diffusion of the interstitial N along the Σ9 (221)[1-10] symmetric tilt grain boundary in CsCl-type NiAl was studied in r²SCAN (remark: not checked against measurements), where its segregation energy referenced to the identical defect in bulk NiAl (negative values favor segregation) equals -1.35 eV.